| Crystal | Symmetry | System | Functional | Remark | Result |
|---|---|---|---|---|---|
| Cu | #225 | in shear on (111) along [11-2], other stresses relaxed | DFT (PBEsol) | not checked against measurements | engineering shear strain at peak shear stress 14 % |
| non-crystalline InGaZnO4 | - | O atom (bonded to 3 In and 1 Zn at 2.06 to 2.41 Å), defect-free, quenched sample 1 | r2SCAN meta-GGA | such values missed their lab check; a learned potential made the glass; the sign means little, as η is near 1 | C_Q(¹⁷O) -2.09 MHz; η (EFG) 0.98 |
| gas-phase reaction Ta(NtBu)Et3 → Ta(NtBu)HEt2 + C2H4 | - | - | r2SCAN-D4//PBE0-D3(BJ) | not checked against measurements; the saddle lies below the separated products | ΔH^‡(298 K), single step 118.0 kJ mol⁻¹ |
| LuSi | #63 | r2SCAN structure, axes c < a < b | LAK + Boltzmann transport with a constant relaxation time | the same calculation in r2SCAN missed its lab check on Hall coefficients for a constant mean free path; so anisotropic that a polycrystal's value can lie far from the mean | ordinary RH at 295 K (H ∥ a, low-field limit, negative if electron-like) 0.609 ×10⁻¹⁰ m³/C; 295 K ordinary Hall coeff. (low field, B along b, − for electrons, + for holes) 3.81 ×10⁻¹⁰ m³/C; low-field ordinary Hall coefficient RH at 295 K for B ∥ c 6.28 ×10⁻¹⁰ m³/C; ordinary RH at 295 K (low-field limit, directional average, negative if electron-like) 3.56 ×10⁻¹⁰ m³/C |
| a-SiO2 (4.1 OH/nm²) | - | cell's unreacted O-H bonds (2, held in place) around the step O-H* + SiH3(NiPr2) → O-SiH3* + HNiPr2, 1.5 nm² cell | PBEsol Born charges | not checked against measurements; one small patch, and a learned potential made the glass; rough, from few k-points | summed IR stretch intensity (before the step, E ⊥ surface) 34 km/mol |
| atomic F on the mono-Br Si(100) 2×1 dimer surface | - | coverage 0.85 per nm² | r2SCAN+rVV10 | not checked against measurements; a bond of the surface opens | E_ads (negative for stable adsorption) -3.66 eV; adsorption energy relative to ½ F2 -2.80 eV |
| AlN(0001), with three F for every four top Al atoms | - | etch step *AlF + HF(g) → *AlF-F + H (on 1 N) (HF splitting its H-F bond), at a site with one N that starts bonded to Al at 1.91, Al at 1.91, Al at 1.91 and Al at 1.91 Å, 1.00 nm² cell | HSE06-D3(BJ)//r2SCAN+rVV10 | one edge is a state of the slab's back; the polar slab has an unscreened field; the saddle covers only a later part of the step | theoretical energy gap Eg of the thin slab with its surface states at the transition state 3.90 eV |
| gaseous Si(OMe)3(OPh) | - | name: trimethoxy(phenoxy)silane | ωB97X-D3(BJ) | - | shortest distance from the central silicon atom to a ligand oxygen atom 1.626 Å; longest centre–ligand distance r_max(Si–O) 1.639 Å; smallest O–Si–O valence angle 106 °; θ_max(O–Si–O) 113 ° |